Calculated properties

## SnCrSbO6 (P-31c, No. 163)
r2SCAN+U shifted to the HSE06 gap results
lowest photon energy with direct absorption coefficient α_dir ≥ 1 μm⁻¹: 3.90 eV
calculated optical absorption onset relative to Eg: 1.03 eV
lowest photon energy with direct absorption coefficient α_dir ≥ 10 μm⁻¹: 4.72 eV
α at 589 nm (direct transitions only): 0.00 per μm
ideal solar cell efficiency for a 0.5 μm thick absorber with direct absorption only: 0.6 %

## PbLiP3O9 (P-1, No. 2)
r2SCAN shifted to the HSE06 gap results
lowest photon energy with direct absorption coefficient α_dir ≥ 1 μm⁻¹: 6.37 eV
calculated optical absorption onset relative to Eg: 0.26 eV
lowest photon energy with direct absorption coefficient α_dir ≥ 10 μm⁻¹: 6.53 eV
α at 589 nm (direct transitions only): 0.00 per μm
ideal solar cell efficiency for a 0.5 μm thick absorber with direct absorption only: 0.0 %